Simulation summary

V6RhGa in Pm-3, -2.25% biaxial strain in the (110) plane; PET-OMAD-S (machine-learned potential); total energy per atom referenced to zero strain 12.69 meV/atom; ⟨σ∥⟩ (tension positive) -7.169 GPa
PbTi3O7 in P21/m, -1% uniaxial strain along [100]; r²SCAN; total energy per atom referenced to zero strain 0.804 meV/atom; σ (uniaxial, tension positive) -1.901 GPa
TaV2Si6 in C222, +3% biaxial strain in the (001) plane, other dimensions held; PET-MAD-S 1.6 (machine-learned potential); total energy per atom referenced to zero strain 27.70 meV/atom; ⟨σ∥⟩ (tension positive) 10.38 GPa
auric chloride in #14, +0.5% biaxial strain in the (001) plane; r²SCAN+D3(BJ); total energy per atom referenced to zero strain -0.006 meV/atom; ⟨σ∥⟩ (tension positive) 0.095 GPa
Ge2SeSn2Te3 in #6, +1.6% uniaxial strain along [010], other dimensions held; r²SCAN+rVV10; total energy per atom referenced to zero strain 1.454 meV/atom; σ (uniaxial, tension positive) 1.079 GPa
Pd8W in #139, +2.4% shear strain between [100] and [001]; EAM (force field); total energy per atom referenced to zero strain 1.655 meV/atom; shearing stress 1.462 GPa
potassium antimony hexafluoride in #225, +1.5% uniaxial strain along [001]; r²SCAN; total energy per atom referenced to zero strain 0.252 meV/atom; σ (uniaxial, tension positive) 0.620 GPa
1T-hafnium(IV) selenide, +1.5% uniaxial strain along [0001]; LDA; total energy per atom referenced to zero strain 0.365 meV/atom; σ (uniaxial, tension positive) 0.655 GPa
α-diboron trioxide, +3% uniaxial strain along [0001]; MACE-MPA-0 (machine-learned potential); total energy per atom referenced to zero strain 0.616 meV/atom; σ (uniaxial, tension positive) 0.616 GPa
Au4Ti in #87, +2% biaxial strain in the (001) plane; r²SCAN; total energy per atom referenced to zero strain 3.256 meV/atom; ⟨σ∥⟩ (tension positive) 1.477 GPa
Ta5Ti2 in #139, -3.6% biaxial strain in the (100) plane; EAM (force field); total energy per atom referenced to zero strain 23.16 meV/atom; ⟨σ∥⟩ (tension positive) -5.530 GPa
Al2Au5Ca2 in #123, -0.5% biaxial strain in the (100) plane; SevenNet-l3i5 (machine-learned potential); total energy per atom referenced to zero strain 0.180 meV/atom; ⟨σ∥⟩ (tension positive) -0.288 GPa
Al2GaIn5N2P6 in #8, +2% uniaxial strain along [001]; GFN1-xTB (tight binding); total energy per atom referenced to zero strain 2.193 meV/atom; σ (uniaxial, tension positive) 1.637 GPa
BaCu2O2 in I41/amd, +3% biaxial strain in the (001) plane; rigid-ion Morse (force field) (remark: doubtful: it relaxed to a cell whose proportions differ from the given one's by over 8%); total energy per atom referenced to zero strain 6.296 meV/atom; ⟨σ∥⟩ (tension positive) 1.944 GPa
Ag2Al4Cu in #160, -3% biaxial strain in the (0001) plane, other dimensions held; PBEsol; total energy per atom referenced to zero strain 21.60 meV/atom; ⟨σ∥⟩ (tension positive) -8.038 GPa
AgCuHgSnTe4 in #82, +2.25% biaxial strain in the (001) plane; PBEsol; total energy per atom referenced to zero strain 6.539 meV/atom; ⟨σ∥⟩ (tension positive) 1.554 GPa